Calculated properties

Formula & Case & Method & Result \\
\hline
first intermediate in the aqueous oxidation of the Ge-Si bond of Ge(OH)3-SiH3 (a cluster model of SiGe) by peracetic acid & 3 further explicit waters, etchant at 1 mol/L, multistep oxidation; at this point: with the bond whole & ωB97M-V/SMD//B3LYP-D4 & Ge-Si Wiberg bond order (bond to the leaving group) 0.84; IAO charge on the central Ge atom 1.25 e; partial charge on the leaving silicon from intrinsic atomic orbital analysis 0.58 e \\
first intermediate in the aqueous oxidation of the Ge-Si bond of Ge(SiH3)3-SiH3 (a cluster model of SiGe) by HO2⁻ & 3 further explicit waters, etchant at 1 mol/L, multistep oxidation; at this point: with the bond whole & ωB97M-V/SMD//B3LYP-D4 & Ge-Si Wiberg bond order (bond to the leaving group) 0.40; IAO charge on the central Ge atom -0.47 e; partial charge on the leaving silicon from intrinsic atomic orbital analysis 0.85 e \\
transition state in the aqueous oxidation of the Ge-Si bond of GeH2(SiH3)-SiH3 (a cluster model of SiGe) by HOCl & 3 further explicit waters, etchant at 1 mol/L, one-step oxidation; at this point: Ge-O forms, Si-O forms, Ge-Si breaks, O-Cl breaks and H transfer & ωB97M-V/SMD//B3LYP-D4 & Ge-Si Wiberg bond order (bond to the leaving group) 0.77; IAO charge on the central Ge atom 0.01 e; partial charge on the leaving silicon from intrinsic atomic orbital analysis 0.63 e; Ge-O WBO (bond being formed) 0.11 \\
first intermediate in the aqueous cleavage of the Ge-Si bond of Ge(OSiH3)(SiH3)2-SiH3 (a cluster model of SiGe under its native oxide) by F⁻ & 3 further explicit waters, etchant at 1 mol/L, associative path; at this point: adduct & ωB97M-V/SMD//B3LYP-D4 & Ge-Si Wiberg bond order (bond to the leaving group) 0.97; IAO charge on the central Ge atom 0.32 e; partial charge on the leaving silicon from intrinsic atomic orbital analysis 0.46 e; Wiberg bond index (WBI) for the new Ge-F bond 0.15 \\
fourth transition state in the aqueous cleavage of the Ge-Si bond of Ge(SiH3)F2-SiH3 (a cluster model of SiGe) by HF2⁻ & 3 further explicit waters, etchant at 1 mol/L, associative path; at this point: Ge-Si breaks & ωB97M-V/SMD//B3LYP-D4 & Ge-Si Wiberg bond order (bond to the leaving group) 0.16; IAO charge on the central Ge atom 1.41 e; partial charge on the leaving silicon from intrinsic atomic orbital analysis -0.26 e \\
aqueous GeH2-Si on an edge of a ten-atom cage cut from silicon and capped with H, as on a (100) face, with Si elsewhere & prior to attack on the bond marked by the dash & ωB97M-V/SMD//B3LYP-D4 & Ge-Si Wiberg bond order (bond to the leaving group) 0.99; IAO charge on the central Ge atom 0.10 e; partial charge on the leaving silicon from intrinsic atomic orbital analysis 0.07 e; highest occupied molecular orbital (HOMO) energy -9.347 eV; lowest unoccupied molecular orbital (LUMO) energy (state may be diffuse) 0.428 eV \\
first intermediate in the aqueous cleavage of the Ge-Si bond of Ge(OSiH3)2(SiH3)-SiH3 (a cluster model of SiGe under its native oxide) by HF2⁻ & 3 further explicit waters, etchant at 1 mol/L, associative path; at this point: adduct & ωB97M-V/SMD//B3LYP-D4 & Ge-Si Wiberg bond order (bond to the leaving group) 0.93; IAO charge on the central Ge atom 0.85 e; partial charge on the leaving silicon from intrinsic atomic orbital analysis 0.43 e; Wiberg bond index (WBI) for the new Ge-F bond 0.20 \\
the second transition state in the aqueous oxidation of the Ge-Si bond of GeH2(SiH3)-SiH3 (a cluster model of SiGe) by HO2⁻ & 3 further explicit waters, etchant at 1 mol/L, multistep oxidation; at this point: Ge-O forms, Ge-Si breaks and O-O breaks & ωB97M-V/SMD//B3LYP-D4 & Ge-Si Wiberg bond order (bond to the leaving group) 0.57; IAO charge on the central Ge atom -0.09 e; partial charge on the leaving silicon from intrinsic atomic orbital analysis 0.77 e; Ge-O WBO (bond being formed) 0.14 \\
first intermediate in the aqueous cleavage of the Ge-Si bond of Ge(SiH3)(OH)2-SiH3 (a cluster model of SiGe) by water & 3 further explicit waters, in pure water, associative path; at this point: adduct & ωB97M-V/SMD//B3LYP-D4 & Ge-Si Wiberg bond order (bond to the leaving group) 0.93; IAO charge on the central Ge atom 0.86 e; partial charge on the leaving silicon from intrinsic atomic orbital analysis 0.40 e \\
GeHF$_2$–SiH$_3$ in aqueous solution & prior to attack on the bond marked by the dash & ωB97M-V/SMD//B3LYP-D4 & Ge-Si Wiberg bond order (bond to the leaving group) 0.94; IAO charge on the central Ge atom 1.15 e; partial charge on the leaving silicon from intrinsic atomic orbital analysis 0.45 e; highest occupied molecular orbital (HOMO) energy -10.631 eV; lowest unoccupied molecular orbital (LUMO) energy (state may be diffuse) 1.048 eV \\
the second transition state in the aqueous cleavage of the Ge-Si bond of Ge(SiH3)2F-SiH3 (a cluster model of SiGe) by OH⁻ & 3 further explicit waters, etchant at 1 mol/L, associative path; at this point: Ge-Si breaks & ωB97M-V/SMD//B3LYP-D4 & Ge-Si Wiberg bond order (bond to the leaving group) 0.29; IAO charge on the central Ge atom 0.82 e; partial charge on the leaving silicon from intrinsic atomic orbital analysis -0.17 e \\
second transition state in the aqueous cleavage of the Ge-Si bond of Ge(SiH3)(OH)2-SiH3 (a cluster model of SiGe) by HO2⁻ (keeping its O-O bond) & 3 further explicit waters, etchant at 1 mol/L, associative path; at this point: Ge-Si breaks and H transfer & ωB97M-V/SMD//B3LYP-D4 & Ge-Si Wiberg bond order (bond to the leaving group) 0.05; IAO charge on the central Ge atom 1.27 e; partial charge on the leaving silicon from intrinsic atomic orbital analysis -0.01 e \\